First-principles data

According to r²SCAN+D4, TiTeS (space group No. 156) has a formation energy per atom of -1.19 eV per atom.

At the r2SCAN meta-GGA level, Cs5AgCl4 (space group P4/mmm) shows a formation energy per atom of -1.77 eV per atom.

At the r²SCAN+rVV10 level, InGa2AsTe3 (space group Cm) shows a formation energy per atom of -0.37 eV per atom.

According to r²SCAN+rVV10, KCuBeSiSe$_{4}$ (space group No. 40) has a formation energy per atom of -0.74 eV per atom.

At the r²SCAN+rVV10 level, NaCaBi (space group No. 194) shows a formation energy per atom of -0.83 eV per atom.

At the r2SCAN meta-GGA level, Li$_{2}$NiP$_{2}$ (space group No. 14) shows a formation energy per atom of -0.70 eV per atom.

At the r²SCAN+D4 level, HfSbI (space group No. 59) shows a formation energy per atom of -0.65 eV per atom.

At the r2SCAN meta-GGA level, NaBaAlH$_{6}$ (space group No. 216) shows a formation energy per atom of -0.41 eV per atom.

At the r2SCAN meta-GGA level, Sc4TaN5 (space group R-3m) shows a formation energy per atom of -2.01 eV per atom.

At the r2SCAN meta-GGA level, LaRuB$_{4}$ (space group No. 65) shows a formation energy per atom of -0.52 eV per atom.

According to r²SCAN+rVV10, SrTlIn$_{2}$ (space group No. 123) has a formation energy per atom of -0.36 eV per atom.

At the HSE06 hybrid DFT level, LiRaF$_{3}$ (space group No. 221) shows a formation energy per atom of -3.56 eV per atom.

At the r2SCAN meta-GGA level, Mg$_{5}$BeP$_{4}$ (space group No. 164) shows a formation energy per atom of -0.68 eV per atom.

According to r2SCAN meta-GGA, Na$_{2}$PdH$_{2}$ (space group No. 139) has a formation energy per atom of -0.32 eV per atom.

According to DFT (PBE), NaGa2Ge2 (space group I4/mmm) has a formation energy per atom of -0.08 eV per atom.

According to r2SCAN meta-GGA, TiPd2 (space group I4/mmm) has a formation energy per atom of -0.65 eV per atom.